melt-quenched amorphous InGaZnO₄ (quench rate 270 K/ps), H atom (neighbours Ga at 1.60 Å (which has 3 O); nearest O at 2.54 and 2.55 Å) at an O vacancy holding one H (charge +1; as H on metal; the missing O was bonded to 2 In and 2 Ga; nearest metals Ga at 1.9 Å, In at 2.2 Å, Ga at 2.6 Å, In at 2.8 Å and In at 3.5 Å) / r2SCAN (remark: such values missed their lab check, which had only other elements; a learned potential made the glass) / NQCC C_Q for ²H: 0.065 MHz / EFG asymmetry parameter η: 0.13